Simulation summary

With DFT (r2SCAN), we obtain for the (100) surface of La2GeS5 (Pbam) (11.6 Å film) a work function of 5.66 eV.

Calculations on a (001) film of MgHf4N5 (about 9 Å thick ({100} on the underlying cubic axes), with Zn for the outermost Mg) with DFT (r2SCAN) yield a work function of 1.78 eV.